First-principles data

[r²SCAN] tetragonal Sn2Pd2Y in I4/mmm: 4d-projected local density of states at the Fermi level per eV per yttrium atom = 0.88, 4d-projected local density of states at the Fermi level per eV per palladium atom = 0.29, 5s-projected local density of states at the Fermi level per eV per tin atom = 0.051, 5p-projected local density of states at the Fermi level per eV per tin atom = 0.37
[r²SCAN] hexagonal ReCeH9 in P63/mmc: 5d-projected local density of states at the Fermi level per eV per cerium atom = 0.39, 4f-projected local density of states at the Fermi level per eV per cerium atom = 1.10, 5d-projected local density of states at the Fermi level per eV per rhenium atom = 0.57, 1s-projected local density of states at the Fermi level per eV per hydrogen atom = 0.015
[r²SCAN] hexagonal AlGa2Y6 in P-62m: 4d-projected local density of states at the Fermi level per eV per yttrium atom = 0.64, 4s-projected local density of states at the Fermi level per eV per gallium atom = 0.008, 4p-projected local density of states at the Fermi level per eV per gallium atom = 0.39, 3p-projected local density of states at the Fermi level per eV per aluminum atom = 0.19
[r²SCAN] orthorhombic Mg2YLa2 in Cmmm: 5d-projected local density of states at the Fermi level per eV per lanthanum atom = 1.05, 4f-projected local density of states at the Fermi level per eV per lanthanum atom = 0.095, 4d-projected local density of states at the Fermi level per eV per yttrium atom = 1.14
[r²SCAN] tetragonal Ir5WTa4 in P4/mmm: 5d-projected local density of states at the Fermi level per eV per tantalum atom = 0.85, 5d-projected local density of states at the Fermi level per eV per tungsten atom = 0.71, 5d-projected local density of states at the Fermi level per eV per iridium atom = 0.36
[r²SCAN] monoclinic In5Ag6Mg in C2/m: 4d-projected local density of states at the Fermi level per eV per silver atom = 0.052, 5s-projected local density of states at the Fermi level per eV per indium atom = 0.13, 5p-projected local density of states at the Fermi level per eV per indium atom = 0.41
[r²SCAN] LaMgAg2 in Fm-3m: 5d-projected local density of states at the Fermi level per eV per lanthanum atom = 2.61, 4f-projected local density of states at the Fermi level per eV per lanthanum atom = 0.15, 4d-projected local density of states at the Fermi level per eV per silver atom = 0.088
[r²SCAN] hexagonal Laves phase Be2Mo: 4d-projected local density of states at the Fermi level per eV per molybdenum atom = 0.53